- solid W(C10H18F4P2)(CO)5 (C10H18F4P2 has SMILES CC(C)(C)P1C(F)(F)P(C(C)(C)C)C1(F)F), molecular crystal, space group P21/c, 8 formula units per primitive cell: rev-vdW-DF2 W-C bond length (avg.) 2.037 Å, W-P bond length (avg.) 2.517 Å, shortest intermolecular O···H distance 2.35 Å, shortest intermolecular F···H distance 2.39 Å, shortest intermolecular O···C distance 3.14 Å, shortest intermolecular W···O distance 4.06 Å